First-principles data

optB88-vdW run on Au7ZnIn2Sb2 [#69] finished: DOS within ~0.4 eV of E_F = 0.371 states/eV per atom